DFT results

Compound, Symmetry, Functional, Remark, net magnetic moment μ [μB/atom]
NaSrBi2, P4/mmm, r2SCAN+rVV10, -, 0.00
Na2ZnSi2O6, Fdd2, r²SCAN, -, 0.00
HgAu2Se2, C2/m, optB86b-vdW, -, 0.00
LiVP2Se6, C2, r2SCAN+rVV10, the magnetic order is undecided, 0.20
Ba24BiSc23O60, Pm, r²SCAN, -, 0.00
Hf2MoAl, P4/mmm, r²SCAN, -, 0.00
TiIr2, Cmmm, r²SCAN, -, 0.00
La4MgTi3O12, P-1, HSE06, -, 0.00